Calculated properties

crystal & case & method & remark & result \\
\hline
isolated slab with 3 metal-atom layers built from bulk antipolar Pbca ZrO₂ in the (100) orientation & indices based on a 10.1 × 5.3 × 5.1 Å unit cell, bare surfaces & HSE06 on r2SCAN+rVV10 geometries & not checked against measurements; it may have no barrier to the lower form; only metastable; the k-mesh can miss a band edge & IP (surface with the higher vacuum level) 8.09 eV; ionization potential (IP) at the face with the lower vacuum level 7.72 eV; depth of the conduction band minimum below the higher of the two surface vacuum levels 3.30 eV; EEA on the low-vacuum-level side of the slab 2.93 eV; calculated band gap Eg (counting any surface states) 4.78 eV \\
free-standing (110) slab of polar orthorhombic (Pca21) HfO₂ with 8 cation layers & P ∥ c, 3 HF(ads) per face, 36 Å² cell & r2SCAN+rVV10 & the same calculation in HSE06 missed its lab check; sensitive to the arrangement of H; the k-mesh can miss a band edge & E_vac − E_VBM(bulk) averaged over both surfaces 7.90 eV \\